First-principles data

Calculations on orthorhombic Zn3Rb2SiAs4 (space group C222, no. 21) with AMSET without the carriers' screening of phonons (r2SCAN's bands fitted to HSE06's, with spin-orbit coupling) yield a ratio of POP to total scattering rate for electrons in the pristine crystal at T = 600 K of 92 %, an n-type power factor anisotropy at 600 K (AMSET, best-axis peak over worst-axis value at the same doping) of 285.7, a peak n-type thermoelectric power factor S²σ at 600 K along the most favorable axis, from AMSET of 9.7 μW/(cm K²), a σ (AMSET, ne = 10¹⁹ cm⁻³, T = 600 K) of 47 S/cm and an AMSET carrier mobility at an n-type doping level of 10¹⁹ cm⁻³ and T = 600 K of 29 cm² V⁻¹ s⁻¹.